Calculated properties

| crystal | symmetry | method | N(E) within ~0.4 eV of E_F [states/eV per atom] |
|---|---|---|---|
| Au7Ag2In2 | C2/m | DFT-r2SCAN | 0.278 |
| TaNi2Te2 | Pnma | r2SCAN+rVV10 | 0.468 |